Calculated properties

## Zr$_{2}$NiGeSi in C2/m, -1.2% biaxial strain parallel to (001)
HISS results
calculated VBM–CBM gap: 0.00 eV

## Y$_{5}$BSe$_{4}$ in I4/m
DFT-HSE06 results
calculated VBM–CBM gap: 0.00 eV

## Mn$_{2}$Cu$_{9}$Sb in P4/mmm, at p = 4.5 GPa
OFR2 results
calculated VBM–CBM gap: 0.00 eV

## C$_{24}$H$_{18}$N$_{6}$ in P$\bar{1}$, at p = 1 GPa
HSEsol results
calculated VBM–CBM gap: 0.48 eV

## AgBSe$_{2}$ in I$\bar{4}$2d
M08-HX results
calculated VBM–CBM gap: 4.68 eV

## SnPb2STe2 in C2/c
MS1 results
calculated VBM–CBM gap: 0.17 eV

## MnFe2Pt2Ni5 in P4mm, -3.6% uniaxial strain along [001]
revTPSS results
calculated VBM–CBM gap: 0.00 eV

## Sr$_{2}$PtCoSi$_{2}$ in P$\bar{4}$m2, -1.6% biaxial strain parallel to (001)
DFT-HSE06 results
calculated VBM–CBM gap: 0.00 eV